DFT results

* W(110): H2* → 2 H*: rev-vdW-DF2 (remark: this method missed its lab check) Ea from the adsorbed reactant 0.04 eV, apparent activation barrier, referenced to the gas-phase reactant -0.39 eV
* Au_i in amorphous Ta75Si25, optimized from starting points in the largest free-volume pockets, avg. over sites: RPBE on r2SCAN geometries (remark: not checked against measurements; a learned potential made the glass) solution energy with respect to elemental bulk Au 1.46 eV
* extra sodium atom in amorphous SiO2 with an OH content of one group per six Si atoms, Fermi energy at midgap: r2SCAN+rVV10 on r2SCAN geometries (remark: not checked against measurements; the glass is a bond-switching model) ground-state charge state 1 e
* wurtzite Ga0.75Sc0.25N with B on 16.7% of the cation sites, stress-free, one quasi-random Ga28Sc12B8N48 cell, single domain: HSE06 hybrid DFT (remark: the same calculation in r2SCAN+rVV10 missed its lab check) piezoelectric strain coefficient d33 8.9 pm/V, piezoelectric strain coefficient d31 -3.7 pm/V, piezoelectric strain coefficient d15 -2.3 pm/V, piezoelectric strain coefficient d33,f of a laterally clamped film, along c 5.54 pm/V
* α-quartz SiO2 in P3_221, gallium-on-silicon substitution (GaSi), charge 0, spin 1/2, about C1 symmetry, nucleus: O with 2 Si at 1.59 to 1.63 Å, 2.54 Å from the atom with the most spin: r2SCAN on HSE06 geometries (remark: HSE06, which gave the structure, may spread the hole too far; in a test radical the isotropic part was over 25% off the all-electron value) ¹⁷O hyperfine coupling (Axx + Ayy + Azz)/3 -7.98 MHz, ¹⁷O anisotropic HFCC A_aniso (A∥ = A_iso + 2A_aniso) -16.0 MHz
* Si0.5Ge0.5(100)-(2×1):Cl (1 Cl per dimer atom), reaction Cl* + SiH2Cl2 → H* + SiHCl3, A = 1.22 nm², P = 10 Pa: transition-state theory on rev-vdW-DF2//r2SCAN+rVV10 (remark: this method missed its lab check on sticking probabilities; one random arrangement of the alloy) Arrhenius activation energy referenced to the adsorbed state at 250 °C 1.23 eV, log k (base 10, k in s⁻¹) for the surface reaction from the adsorbed state at 250 °C -0.5, log10 of the rate constant of the reverse reaction in s⁻¹ at 250 °C -2.8, log10 of the reaction probability per surface collision at 250 °C -14.9
* a-Al2O3 with an areal fluorine density of 7.2×10¹⁴ cm⁻², reaction Al(HCOO)3* → Al vacancy + Al(HCOO)3(g) at a top Al atom (originally bonded to 2 O and 2 F), 1.11 nm² surface cell: r2SCAN+rVV10 (remark: not checked against measurements; one patch of a glass that a learned potential made; the surface is metastable, as it has a lower form) energy cost of releasing the etch product from the surface into the gas phase 3.52 eV
* gas-phase ion-pair dissociation e⁻ + POBr3 → PBr3⁺ + O⁻ + e⁻: B2GP-PLYP-D3(BJ)//ωB97X-D3(BJ) (remark: not checked against measurements) thermochemical threshold Eth(0 K) 12.94 eV
* H-passivated Si(110) slab, one H per top Si atom, with 6.4 H per square nanometre adsorbed on it, removal of one surface atom as SiH4(g), 1.25 nm² surface cell: HSE06//r2SCAN+rVV10 (remark: not checked against measurements; a rebuilt layer, which a real surface needn't reach; an upper bound) lowest removal energy found among the sites, with any ligands supplied by the surface 1.98 eV
* reaction MoBr* → Mo* + Br* on Si-terminated tetragonal MoSi2(112) precovered with 7.3 Si per nm², surface cell area 1.24 nm²: rev-vdW-DF2 (remark: this method missed its lab check on clean surfaces' barriers; the surface itself rearranges; the layer rearranges into a lower form than its reference; the search may have missed a lower arrangement of the layer; only an estimate, as no saddle converged) activation energy of the reverse reaction from the separately adsorbed products 0.22 eV
* gas-phase dissociation Ir(Me-amd)(CO)⁺ → Ir(CO) + Me-amd⁺ (rearranged), Me-amd: N,N'-dimethylacetamidinato: ωB97M-V//ωB97X-D3(BJ) (remark: not checked against measurements) ΔE_diss(0 K) 4.91 eV
* cubic La3TlC in Pm-3m, r2SCAN-relaxed structure: LAK mean Fermi velocity vF 3.15 ×10⁵ m/s
* slab model of the antipolar orthorhombic Pbca ZrO2 (100) surface (free-standing, 6 cation layers), Miller indices referred to a 10.1 × 5.3 × 5.1 Å cell, under +1.5% biaxial strain, clean surfaces: r2SCAN+rVV10 (remark: not checked against measurements) avg. bond length (cation layer no. 1 from the surface, top/bottom avg.) 2.088 Å, avg. bond length (cation layer no. 2 from the surface, top/bottom avg.) 2.158 Å, avg. bond length (cation layer no. 3 from the surface, top/bottom avg.) 2.164 Å
* polar orthorhombic (Pca21) ZrO2 with Sc on 6.25% of the cation sites and compensating vacancies on 1.56% of the O sites, (001) film at 0% biaxial strain, one quasi-random Zr30Sc2O63 cell: DFT (PBEsol) (remark: not checked against measurements) mean static dielectric constant at fixed strain 26.1, static relative permittivity εr along the film normal at constant strain 28.1, mean electronic dielectric constant 5.45, static dielectric constant along the long a axis at fixed strain 22.3, εb at fixed strain (static) 28.0, ε33^S (static, polar axis c) 28.1
* IrO(EtCp) adsorbed on Ir(211): RPBE//rev-vdW-DF2 (remark: the same calculation in rev-vdW-DF2 missed its lab check) formation energy referenced to solid Ir and gas-phase CH4, H2O and H2 8.01 eV
* the reaction Hf(NH2)Cl3* → Hf(NH2)Cl2* + Cl* on Hf/N-terminated HfN(100): RPBE//rev-vdW-DF2 (remark: this method puts whole depositions too far uphill; the program warned about an electronic state) ΔEr (each adsorbed species calculated separately) 0.58 eV
* isolated S⁰–Bi⁰ atom pair, pair energy minus the sum of the isolated-atom energies, lowest state found: scalar-relativistic MP2 (remark: not checked against measurements; lacks spin-orbit coupling, which matters here; less sure, as one determinant describes the pair poorly) interaction energy at a separation of 2.2 Å -2.474 eV
* gas-phase dissociative ionization e⁻ + LaMe2(OH) → LaMe2 + OH⁺ + 2 e⁻: B2GP-PLYP-D3(BJ)//ωB97X-D3(BJ) (remark: not checked against measurements) thermochemical threshold Eth(0 K) 18.18 eV
* pristine Mo(110), Cl atom (in BCl2; bonded to B, and to Mo of the surface) of the adsorbed product of the step BCl3 → BCl2* + Cl*, coverage 0.89 × 10¹⁴ cm⁻²: RPBE ΔSCF on r2SCAN+rVV10 geometries (remark: not checked against measurements; the product may have lower forms) BE(Cl 2p3/2) + Φ(adsorbate-free surface) − BE(Cl 2p3/2, Cl bonded to B in BCl3 gas) -3.06 eV
* isolated Sb⁰–Ir⁰ atom pair, pair energy minus the sum of the isolated-atom energies, lowest state found: scalar-relativistic r2SCAN (remark: not checked against measurements) interaction energy at a separation of 0.4 Å 8503.2 eV, interaction energy at a separation of 0.45 Å 5909.5 eV, interaction energy at a separation of 0.5 Å 4246.6 eV, interaction energy at a separation of 0.6 Å 2351.3 eV, interaction energy at a separation of 0.7 Å 1352.2 eV, interaction energy at a separation of 0.8 Å 799.2 eV
* In_Ti defect at a head-to-tail 90° (101) domain wall in tetragonal PbTiO3, defect charge -1, position (0.5, 0.5, 0.5) in the cell of the nonpolar reference structure, wall area per defect 89 Å²: r2SCAN on r2SCAN+rVV10 geometries (remark: not checked against measurements; a lower bound) barrier to domain-wall motion in the defect-free reference, same wall area 0.047 eV
* N2O adsorbed on the bare (110) facet of Ta, molecular adsorption, coverage 0.81 nm⁻²: r2SCAN+rVV10 (remark: at best metastable, as a reacted form is lower in r2SCAN+rVV10) surface deformation energy 0.44 eV, distortion energy of the adsorbate, E_dist,ads 3.87 eV, interaction energy of the deformed adsorbate and surface -8.31 eV, adsorption energy contribution from nonlocal vdW correlation -0.26 eV, change in vibrational zero-point energy (ZPE) due to adsorption -0.03 eV, highest harmonic wavenumber of the adsorbate 1108 1/cm
* 6.25 cat.% La + 6.25 cat.% Gd co-doped tetragonal ZrO2 (P42/nmc) with compensating O vacancies on 3.12% of O sites, zero pressure, one Zr28La2Gd2O62 SQS: r2SCAN+rVV10 average QTAIM atomic charge of La 2.15 e, average QTAIM atomic charge of Zr 2.69 e, average QTAIM atomic charge of Gd 2.22 e, average QTAIM atomic charge of O -1.35 e
* pristine Ru(0001), surface Ru atom (bonded to 9 Ru, and to C of the adsorbate; 0.1 Å above the adsorbate-free surface's top heavy atom) beside the adsorbed product of the step Cu(acac)2 → Cu(acac)* + acac*, coverage 0.99 × 10¹⁴ cm⁻²: r2SCAN on r2SCAN+rVV10 geometries (remark: the product may have lower forms) ground-state Bader charge of Ru 0.07 e, net Bader charge of the core-ionized ruthenium atom, core-hole charge included -0.22 e